Computed values

La3LuCo2Sn5 [#8]
functional: r2SCAN
mean Lu–neighbor distance (10 nearest neighbors): 3.259 Å
mean La–neighbor distance (10 nearest neighbors): 3.349 Å